Computed values

compound, system, method, remark, result
bare Mo(110), "ordered monolayer of the alcohol C4H10O (R-OH → RO* + ½ H2, R = butyl), 4.09 molecules per nm², 2 per cell", optB88-vdW on rev-vdW-DF2 geometries, not checked against measurements, "ΔE_rxn per molecule (vs uncoated surface + gas, negative if favourable) -2.12 eV"
bare (1-102) surface of α-Al2O3, "ordered monolayer of the carboxylic acid C19H38O2 (R-COOH → RCOO* + H*, R = octadecyl, H* on a surface anion), Γ = 4.11 molecules nm⁻², 1/cell", rev-vdW-DF2, not checked against measurements, "ΔE_rxn per molecule (vs uncoated surface + gas, negative if favourable) -4.47 eV; ΔE_rxn per unit area (vs uncoated surface + gas, negative if exothermic) -18.3 eV/nm²"